Calculated properties

formula & case & theory & mean travel of the anions relative to the cations [Å] & effective charge of an anion over its travel [e] \\
\hline
polar Pca2₁ phase of ZrO$_{2}$ with 6.25 cat.% Mg and 6.25 cat.% W & stress-free, one quasi-random Zr28Mg2W2O64 cell, uniform polarization reversal with oxygen crossing the cation planes, through Pbcm & r²SCAN+rVV10 & 0.717 & -2.00 \\
wurtzite Al$_{0.75}$Sc$_{0.25}$N co-doped with Ti on 8.33% of cation sites and C on 8.33% of anion sites & stress-free, one quasi-random Al32Sc12Ti4C4N44 cell, uniform polarization reversal through the layered hexagonal structure & r²SCAN+rVV10 & 1.004 & -3.10 \\